compound & symmetry & method & result \\
\hline
AsMg$_{3}$P$_{2}$Y & R$\bar{3}$m & r²SCAN+rVV10 & theoretical density 3.14 g/cc; E$_{hull}$ (compound itself excluded from the hull) 46 meV atom⁻¹; energy of cohesion 3.91 eV atom⁻¹ \\
zinc vanadium oxide (Zn$_{3}$VO$_{5}$) & C2 & r²SCAN+U & theoretical density 5.80 g/cc; E$_{hull}$ (compound itself excluded from the hull) 84 meV atom⁻¹ \\
lithium rhodium beryllium hydride (Li$_{18}$Rh$_{4}$Be$_{3}$H$_{15}$) & I4mm & r²SCAN & theoretical density 2.63 g/cc; E$_{hull}$ (compound itself excluded from the hull) 27 meV atom⁻¹; energy of cohesion 2.85 eV atom⁻¹; total DOS at the Fermi energy 0.18 per eV per atom \\
Ba3SrO3 & P21/m & r²SCAN & theoretical density 5.07 g/cc; E$_{hull}$ (compound itself excluded from the hull) 221 meV atom⁻¹; energy of cohesion 4.56 eV atom⁻¹; total DOS at the Fermi energy 0.36 per eV per atom \\
sodium tantalum tungsten nitride (NaTaWN$_{4}$) & Pnma & r²SCAN & theoretical density 9.09 g/cc; E$_{hull}$ (compound itself excluded from the hull) 86 meV atom⁻¹; energy of cohesion 5.92 eV atom⁻¹ \\
BiLaSiV$_{3}$ & R$\bar{3}$m & r²SCAN & theoretical density 6.93 g/cc; E$_{hull}$ (compound itself excluded from the hull) 371 meV atom⁻¹; energy of cohesion 4.56 eV atom⁻¹; total DOS at the Fermi energy 0.69 per eV per atom \\
HgSeS3 & P31 & r²SCAN & theoretical density 4.86 g/cc; E$_{hull}$ (compound itself excluded from the hull) 74 meV atom⁻¹; energy of cohesion 2.40 eV atom⁻¹ \\
indium titanium oxide (InTiO) & P321 & r²SCAN & theoretical density 6.14 g/cc; energy of cohesion 5.13 eV atom⁻¹; total DOS at the Fermi energy 0.28 per eV per atom \\
Be$_{2}$CN$_{2}$O & Pmc2$_{1}$ & r²SCAN+rVV10 & theoretical density 2.85 g/cc; E$_{hull}$ (compound itself excluded from the hull) 24 meV atom⁻¹; energy of cohesion 6.07 eV atom⁻¹ \\
Mg-Ta-Mn compound MgTa$_{2}$Mn & I4/mmm & r²SCAN & theoretical density 10.60 g/cc; E$_{hull}$ (compound itself excluded from the hull) 320 meV atom⁻¹; energy of cohesion 4.96 eV atom⁻¹; total DOS at the Fermi energy 0.58 per eV per atom \\
GaV2O4 & I41/amd & r²SCAN+U & theoretical density 5.32 g/cc; E$_{hull}$ (compound itself excluded from the hull) -44 meV atom⁻¹; total DOS at the Fermi energy 0.13 per eV per atom \\
Li4O & P21/m & r²SCAN & theoretical density 1.06 g/cc; E$_{hull}$ (compound itself excluded from the hull) 24 meV atom⁻¹; energy of cohesion 3.00 eV atom⁻¹; total DOS at the Fermi energy 0.20 per eV per atom \\